Calculated properties

CCSD(T)//ωB97X-D3(BJ) predicts that the insertion reaction Al(CH₃)₂Cl + SiCl₂ → Al(SiCl₃)(CH₃)₂ in the gas phase has a molar reaction enthalpy ΔrH at T = 298 K of -71.4 kJ mol⁻¹.

PW6B95-D3(BJ)//ωB97X-D3(BJ) gives Ir(acac)(CO)₂ + H₂ → IrH₂(acac)(CO)₂ (oxidative addition, gas phase) (acac: acetylacetonate) (remark: the same calculation in ωB97M-V missed its lab check on transition metals' reaction enthalpies) a molar reaction enthalpy ΔrH at T = 298 K of 13.1 kJ mol⁻¹.

r2SCAN-D4//PBE0-D3(BJ) gives the gas-phase reaction Si(NEt2)4 + NH3 → Si(NH2)(NEt2)3 + HNEt2 (remark: not checked against measurements) a ΔH(298 K) of reaction of -1.0 kJ mol⁻¹.

optB88-vdW//PBE0-D3(BJ) predicts that the gas-phase reaction Ru(PF3)5 → Ru(PF3)4 + PF3 (remark: the same calculation in ωB97M-V missed its lab check) has an enthalpy change for the reaction at 298 K of 149.1 kJ mol⁻¹.

ωB97M-V//PBE0-D3(BJ) predicts that the gas-phase reaction GeCl3(NHiPr) → GeHCl3 + HN=CMe2 (remark: not checked against measurements) has a ΔH(298 K) of reaction of 100.9 kJ mol⁻¹, a ΔrG (298 K, 1 bar) of 51 kJ mol⁻¹, a ΔrG (500 K, 1 bar) of 14 kJ mol⁻¹ and a ΔrG (700 K, 1 bar) of -22 kJ mol⁻¹.

PBE0-D3(BJ) predicts that the gas-phase reaction AlH2(CH3) → AlH2 + CH3 (remark: not checked against measurements) has an enthalpy change for the reaction at 298 K of 331.4 kJ mol⁻¹ and a ΔrS(298 K, 1 bar) of 134 J/(mol K).

ωB97M(2)//PBE0-D3(BJ) gives the gas-phase reaction Mo(N(CH3)2)4 → Mo(CH3NCH2)(N(CH3)2)2 + HN(CH3)2 (remark: not checked against measurements) an enthalpy change for the reaction at 298 K of 170.4 kJ mol⁻¹.

PBE0-D3(BJ) gives the gas-phase reaction Cu(hfac)(vtms) + H2 → CuH(vtms) + Hhfac (hfac: hexafluoroacetylacetonato, vtms: vinyltrimethylsilane) (remark: not checked against measurements) a ΔH(298 K) of reaction of 163.0 kJ mol⁻¹ and an entropy change of the reaction at 298 K and 1 bar of 83 J/(mol K).

ωB97M(2)//PBE0-D3(BJ) gives the gas-phase reaction AlCl → Al + Cl (remark: not checked against measurements) an enthalpy change for the reaction at 298 K of 508.2 kJ mol⁻¹.

CCSD(T)//PBE0-D3(BJ) predicts that the gas-phase reaction Ti(NEt2)(OMe)3 → Ti(NHEt)(OMe)3 + C2H4 (remark: not checked against measurements) has a ΔH(298 K) of reaction of 81.4 kJ mol⁻¹.

PBE0-D3(BJ) gives the gas-phase reaction MoOBr3 → MoBr3 + O (remark: not checked against measurements) an enthalpy change for the reaction at 298 K of 571.7 kJ mol⁻¹ and a ΔrS(298 K, 1 bar) of 131 J/(mol K).

CCSD(T)//ωB97X-D3(BJ) gives the gas-phase metathesis Ni(C3H5)(C5H5) + AlH(CH₃)₂ → NiH(C5H5) + Al(CH₂CHCH₂)(CH₃)₂ (remark: not checked against measurements; a large T1 diagnostic) a molar reaction enthalpy ΔrH at T = 298 K of 151.3 kJ mol⁻¹.

PBE0-D3(BJ)//ωB97X-D3(BJ) gives the gas-phase silylation Ru(C2H5)Cp(CO)2 + SiH4 → Ru(SiH3)Cp(CO)2 + C2H6 (remark: not checked against measurements) a molar reaction enthalpy ΔrH at T = 298 K of -130.8 kJ mol⁻¹.

r2SCAN-D4//ωB97X-D3(BJ) predicts that the gas-phase reaction Hf(CH3)2Cp2 + SiH3OH → Hf(OSiH3)(CH3)2Cp + CpH (second reactant: a molecular model of a lone silanol, in its smallest model; surface modeled: silica) (remark: not checked against measurements) has a molar reaction enthalpy ΔrH at T = 298 K of -13.6 kJ mol⁻¹.

ωB97M-V//PBE0-D3(BJ) gives the gas-phase reaction Al(CH3O)I2 → Al(CH3O)I + I (remark: not checked against measurements) an enthalpy change for the reaction at 298 K of 329.2 kJ mol⁻¹.

PBE0-D3(BJ) gives the gas-phase reaction AlMe2(tBu) → AlHMe2 + Me2C=CH2 (remark: not checked against measurements) a ΔH(298 K) of reaction of 96.4 kJ mol⁻¹ and an entropy change of the reaction at 298 K and 1 bar of 154 J/(mol K).